First-principles data

| compound | system | functional | remark | result |
|---|---|---|---|---|
| the reaction SiH3Cl* → SiH3* + Cl* on Si-terminated PtSi(011) (axes b < a < c) precovered with 6.3 Cl per nm² | 1.58 nm² cell | optB88-vdW//rev-vdW-DF2 | the same calculation in rev-vdW-DF2 missed its lab check on clean surfaces' barriers; the layer rearranges into a higher form than its reference, and a lower one may exist; the surface itself rearranges | ETS − E(separately adsorbed products) 1.41 eV |
| HCHO* → CH2* + O* on Mo(110) precovered with 8.9 Cl/nm² | simulation cell of 1.12 nm² in the surface plane | RPBE//rev-vdW-DF2 | the layer rearranges into a higher form than its reference, and a lower one may exist | ETS − E(separately adsorbed products) 1.76 eV; transition-state energy relative to that on the clean surface, both referenced to the gas phase 2.33 eV |
| H2O2(ads) → OOH(ads) + H(ads) on MeCp-covered Ir(111) (1.9 MeCp/nm²) | simulation cell of 1.61 nm² in the surface plane | rev-vdW-DF2 | this method missed its lab check on clean surfaces' barriers; an adsorbed state may be short-lived | ETS − E(separately adsorbed products) 0.67 eV |
| HCOOH* → CHOH* + O* on Ru(0001) already carrying 5.9 × 10¹⁴ CH3/cm² | simulation cell of 1.02 nm² in the surface plane | r2SCAN+rVV10//rev-vdW-DF2 | the same calculation in rev-vdW-DF2 missed its lab check on clean surfaces' barriers; an adsorbed state may be short-lived | ETS − E(separately adsorbed products) 1.17 eV |
| the reaction HF* → F* + H* on Si-terminated Mo3Si(110) precovered with 17.7 F per nm² | 1.35 nm² cell | rev-vdW-DF2 | this method missed its lab check on clean surfaces' barriers; the surface itself rearranges; the layer rearranges into a higher form than its reference, and a lower one may exist; the barrier may be too high, as the path starts above the reactants' lowest state | ETS − E(separately adsorbed products) 1.64 eV |
| dissociation of adsorbed SiH4 into adsorbed SiH3 and H on the Br-covered, Si-terminated TaSi2(10-12) surface (7.9 Br nm⁻²) | simulation cell of 1.53 nm² in the surface plane | RPBE//rev-vdW-DF2 | the surface itself rearranges; an adsorbed state may be short-lived; the layer has a lower arrangement that the search missed; the layer rearranges into a higher form than its reference, and a lower one may exist; may include a further rebuilding of the surface; getting through the layer probably has a higher barrier | ETS − E(separately adsorbed products) 0.59 eV |
| SiH3Cl* → SiH3* + Cl* on Ni/Si-terminated NiSi(111) with 1.3 iPr-amd per nm² | 1.54 nm² cell, iPr-amd: N,N'-diisopropylacetamidinate | rev-vdW-DF2 | this method missed its lab check on clean surfaces' barriers; only an estimate, as no saddle converged | ETS − E(separately adsorbed products) 1.30 eV; transition-state energy relative to the gas-phase reactant -0.28 eV |
| the reaction CH2CHCH2* → CH2CCH2* + H* on Ni-terminated δ-Ni2Si(100) (axes b < a < c) precovered with 1.9 Cl per nm² | 1.05 nm² cell | rev-vdW-DF2 | this method missed its lab check on clean surfaces' barriers; the layer rearranges into a higher form than its reference, and a lower one may exist | ETS − E(separately adsorbed products) 0.25 eV |
| SiH2Cl2(ads) → SiHCl2(ads) + H(ads) on Si-terminated NbSi2(10-12), CH3O-precovered at 7.8 nm⁻² | simulation cell of 1.53 nm² in the surface plane | RPBE//rev-vdW-DF2 | the surface itself rearranges; the saddle has no imaginary mode on a rigid slab; the layer rearranges into a higher form than its reference, and a lower one may exist | ETS − E(separately adsorbed products) 0.65 eV |
| the reaction Co(CH3CH(CH2)NC(CH3)NCH(CH3)CH3)* → Co* + CH3CH(CH2)NC(CH3)NCH(CH3)CH3* on Co/Si-terminated CoSi(100) precovered with 15.4 Si per nm² | 1.56 nm² cell | optB88-vdW//rev-vdW-DF2 | the same calculation in rev-vdW-DF2 missed its lab check on clean surfaces' barriers; the surface itself rearranges; the layer rearranges into a lower form than its reference; an adsorbed state may be short-lived; the layer is metastable | ETS − E(separately adsorbed products) 1.86 eV |
| the reaction Si2H6* → 2 SiH3* on Rh(211) precovered with 1.7 hfac per nm² | 1.78 nm² cell, hfac: hexafluoroacetylacetonate | RPBE//rev-vdW-DF2 | an adsorbed state may be short-lived; the layer has a lower arrangement that the search missed; the layer rearranges into a higher form than its reference, and a lower one may exist; the search may have missed a lower arrangement of the layer; the path may rise further; only an estimate, as no saddle converged | ETS − E(separately adsorbed products) 4.73 eV |
| dissociation of adsorbed Ir(CH2CHCH) into adsorbed Ir and adsorbed CH2CHCH on Al/Ir-terminated IrAl(110) precovered with 5.9 Al(CH3)/nm² | simulation cell of 1.02 nm² in the surface plane | RPBE//rev-vdW-DF2 | the saddle is mainly another motion than the bond's breaking | ETS − E(separately adsorbed products) 1.26 eV |
| bond scission in Al(CH3)3* to give Al(CH3)2* and CH3* on the RhAl(110) slab terminated by Al and Rh and precovered with rhodium at 15.8 atoms/nm² | simulation cell of 1.01 nm² in the surface plane | r2SCAN+rVV10//rev-vdW-DF2 | the same calculation in rev-vdW-DF2 missed its lab check on clean surfaces' barriers; an adsorbed state may be short-lived; only an estimate, as no saddle converged; further bonds break past the saddle | ETS − E(separately adsorbed products) 0.32 eV |
| reaction SiH2I2* → SiHI2* + H* on Si-terminated IrSi(011) (axes b < a < c) precovered with 2.5 CH2CHCH2 per nm² | simulation cell of 1.57 nm² in the surface plane | optB88-vdW//rev-vdW-DF2 | the same calculation in rev-vdW-DF2 missed its lab check on clean surfaces' barriers; the layer rearranges into a higher form than its reference, and a lower one may exist | ETS − E(separately adsorbed products) 1.94 eV |
| the reaction AlH(CH3)2* → AlH(CH3)* + CH3* on Al-terminated RuAl(100) precovered with 11.2 CO per nm² | 1.07 nm² cell | rev-vdW-DF2 | this method missed its lab check on clean surfaces' barriers; the layer rearranges into a higher form than its reference, and a lower one may exist; an adsorbed state may be short-lived; the barrier may be too low, as DFT didn't follow the whole path | ETS − E(separately adsorbed products) 1.21 eV |
| reaction H2* + I* → HI* + H* on Al-terminated Al3Ti(110) precovered with 6.4 I per nm² | simulation cell of 1.4 nm² in the surface plane | rev-vdW-DF2 | this method missed its lab check on clean surfaces' barriers; the layer has a lower arrangement that the search missed; the surface itself rearranges; a reactant or product has no intact minimum | ETS − E(separately adsorbed products) 0.76 eV |
| the reaction AlH(CH3)2* → AlH(CH3)* + CH3* on Al/Sc-terminated Al3Sc(111) precovered with 5.2 I per nm² | 1.16 nm² cell | RPBE//rev-vdW-DF2 | only an estimate, as no saddle converged | ETS − E(separately adsorbed products) 0.99 eV; transition-state energy relative to the gas-phase reactant 0.86 eV |
| Al(CH3)3* → Al(CH3)2* + CH3* on the (110) face of NiAl, Al/Ni-terminated, with 3.2 CH2CHCH2 nm⁻² preadsorbed | simulation cell of 0.94 nm² in the surface plane | rev-vdW-DF2 | this method missed its lab check on clean surfaces' barriers; the saddle has no imaginary mode on a rigid slab | ETS − E(separately adsorbed products) 0.53 eV |
| the reaction H2* → 2 H* on Al-terminated Al3Ta(110) precovered with 10.0 C per nm² | 1.4 nm² cell | rev-vdW-DF2 | this method missed its lab check on clean surfaces' barriers; the surface itself rearranges; the layer rearranges into a lower form than its reference; counts from the reactant's rearranged layer; may include a further rebuilding of the surface; the products may have a lower form, or attract; a lower path may have been missed | ETS − E(separately adsorbed products) 1.15 eV |